Simulation summary

## hydroxylated α-cristobalite SiO2(101) (single silanols, 4.9 OH/nm²), reaction O-AlMeCl* + H → O-AlMe* + HCl (ligand's removal by a hydrogen atom; following O-H* + AlMe2Cl → O-AlMeCl* + CH4; the grafted Al is bonded to one O and one OH of the surface), slab area 1.63 nm² per cell
r2SCAN+rVV10 results
slab HOMO energy vs. vacuum before reaction: -7.32 eV
slab LUMO energy relative to vacuum before the reaction step: -1.81 eV
change in outward electric dipole moment per cell on forming the activated complex from the unreacted surface: 0.11 e Å